DFT results

ZrTiGe2Sb2 (space group P4mm, no. 99) / PET-MAD-S 1.6 (machine-learned potential) (remark: without LO-TO splitting) / highest phonon wavenumber at q = 0 (without LO–TO splitting) 247 cm-1
CaAg3Ga (space group I4mm) / PBEsol / mean atomic volume 20 Å³ per atom
BaCN2 (barium carbodiimide) (space group R-3m, no. 166) / G0W0+BSE / lowest direct exciton binding energy 1.454 eV / spectral position of the lowest-energy bright exciton 4.953 eV / n_BSE(589 nm) 1.831
Ir3Co (space group Pm-3m, no. 221), cell parameters taken from Ir3Rh / PBEsol (remark: doubtful) / mean Fermi speed 3.551 10⁵ m/s
ScHfTaO6 (space group P4_2nm, no. 102) / MACE-MPA-0+D3(BJ) (machine-learned potential) / minimum optical phonon frequency ω_min at the Γ point (imaginary modes negative) 66.63 cm-1
Zr3CuZn2 (space group P4/mmm, no. 123) / r2SCAN / minimum optical phonon frequency ω_min at the Γ point (imaginary modes negative) 92.73 cm-1
Hf2WPd (space group P4/mmm, no. 123) / r2SCAN / a-axis length 3.316 angstrom / unit-cell edge length c 6.600 angstrom / D_calc 14.81 g cm⁻³ / nearest-neighbor distance averaged over all atoms 2.853 angstrom / shortest Hf–X distance (X in the first shell) 2.838 angstrom / largest Hf–ligand distance in the first coordination shell 3.402 angstrom
W2Al (space group I4/mcm) / PBEsol / minimum optical phonon frequency ω_min at the Γ point (imaginary modes negative) 93.20 cm-1